1. Rh₃Mg₂Si (Cmmm, orthorhombic), (010)-oriented surface, d_slab = 6.3 Å: r²SCAN vacuum work function 4.5 eV
2. GaPdNb (I4mm, tetragonal), (110)-oriented surface, d_slab = 12.3 Å: HISS vacuum work function 4.3 eV
3. FeCrSi (F-43m, cubic), (110)-oriented surface, d_slab = 13.1 Å: r²SCAN vacuum work function 4.7 eV
4. NiEuGe₃ (I4mm, tetragonal), (100)-oriented surface, d_slab = 8.6 Å: r²SCAN vacuum work function 4.0 eV
5. Cu₄AgNi (P-3m1, trigonal), (10-10)-oriented surface, d_slab = 4.5 Å: GGA-PBEsol vacuum work function 4.7 eV
6. Zr3TaSe8, P substituting for Se (site 4 of 4) in a sheet, 6.25% P: HSE03 vacuum work function 5.1 eV
7. InPt₂U₂ (P4/mbm, tetragonal), (100)-oriented surface, d_slab = 7.7 Å: HSE06 (remark: not the ground state) vacuum work function 3.2 eV
8. ScLa₂Mg₅ (I4/mmm, tetragonal), (100)-oriented surface, d_slab = 7.5 Å: r²SCAN (remark: doubtful: the cell's symmetry or starting geometry may have kept it from a lower structure) vacuum work function 3.3 eV
9. NiNbGe (Pnma, orthorhombic), (100)-oriented surface, d_slab = 12.5 Å: HSE03 vacuum work function 4.8 eV
10. Pd₂ZrSi₂ (Cmc2₁, orthorhombic), (010)-oriented surface, d_slab = 22.4 Å: GAM vacuum work function 4.2 eV
11. SnZnTi₂ (I4/mmm, tetragonal), (100)-oriented surface, d_slab = 4.0 Å: r²SCAN+D3(BJ) vacuum work function 4.1 eV
12. FeWBaP₂ (I-4m2, tetragonal), (100)-oriented surface, d_slab = 5.8 Å: vdW-DF2 vacuum work function 3.9 eV
13. Ag₈Sb (I4/mmm, tetragonal), (100)-oriented surface, d_slab = 13.0 Å: GGA-PBEsol vacuum work function 4.2 eV
14. Ti2Pd2In (P4/mbm), (100) surface, 14.7 Å film: HSE06 vacuum work function 3.8 eV
15. Al₂NiSc, (001) film, ≈13 Å thick, Al → Zn substitution at the outermost Al sites: LDA vacuum work function 4.3 eV
16. Zn₃CuNb₂ (P6₃/mmc, hexagonal), (10-10)-oriented surface, d_slab = 13.0 Å: GGA-PBEsol vacuum work function 3.9 eV
17. Al₃CuPd₂La₃ (P-62m, hexagonal), (10-10)-oriented surface, d_slab = 18.8 Å: HSE06 vacuum work function 2.4 eV
18. V2ZnN (R-3m), (11-20) surface, 8.6 Å film: LDA vacuum work function 4.1 eV
19. ZnAg₂Mg (Fm-3m, cubic), (110)-oriented surface, d_slab = 6.8 Å: GGA-PBEsol vacuum work function 4.3 eV
20. Pd₄ZrCa₃ (P4/mmm, tetragonal), (110)-oriented surface, d_slab = 12.0 Å: r²SCAN vacuum work function 3.2 eV
21. AlIrO₄ (Cmmm, orthorhombic), (100)-oriented surface, d_slab = 6.2 Å: HSE06 vacuum work function 7.9 eV
22. LaCa₃Ge₂ (Pmc2₁, orthorhombic), (110)-oriented surface, d_slab = 4.2 Å: vdW-DF2 vacuum work function 1.7 eV
23. SnTi₂N (P6₃/mmc, hexagonal), (11-20)-oriented surface, d_slab = 4.7 Å: HSE06 vacuum work function 3.4 eV
24. Ir₃Ru (P6₃/mmc, hexagonal), (10-11)-oriented surface, d_slab = 9.6 Å: SG4 vacuum work function 4.8 eV